Bi₂La (space group Cmce) | PBE (remark: doubtful) | density of electronic states g(E) within roughly 0.4 eV on either side of the Fermi level 0.461 states/eV per atom
LiB2C4 (space group Amm2), neutral B-on-Li antisite, 28-atom cell | r2SCAN | density of electronic states g(E) within roughly 0.4 eV on either side of the Fermi level 0.101 states/eV per atom